First-principles data

hydroxylated monoclinic ZrO2(-111) facet bearing 4.5 bridging OH groups per square nanometer, reaction OH* + EtOH → OEt* + H2O (EtOH = ethanol), 1.33 nm² cell, gas at 10 Pa | transition-state theory on HSE06-D3(BJ)//r2SCAN+rVV10 (remark: r2SCAN+rVV10 missed its lab check on sticking probabilities; an upper limit; no saddle was found) | log10 of the reaction probability per collision (250 °C): 0.0